Computed values

4H-SiC [P63mc], Ni on C's site, on the 2a site with 4 Si neighbours at a mean 1.89 Å by r2SCAN with HSE06 band edges (remark: this method missed its lab check) -> max. stable charge state q 2 e, q_min (lowest stable charge state) -1 e
hexagonal CdSe, boron substituting for selenium by HSE06 (remark: a further charge may be stable) -> max. stable charge state q 3 e, q_min (lowest stable charge state) -1 e
Ta3N5 [Cmcm], O on N's site, on the 8f site with 3 Ta neighbours at a mean 2.01 Å by HSE06 (remark: a further charge may be stable; this method missed its lab check) -> max. stable charge state q 1 e, q_min (lowest stable charge state) 0.00 e
WO3 [P21/c], C on W's site by r2SCAN with HSE06 band edges -> max. stable charge state q 2 e, q_min (lowest stable charge state) -2 e